First-principles data

compound  space group  theory  bulk modulus B0 [GPa]
Fe4Ge  I4/m  PBEsol  201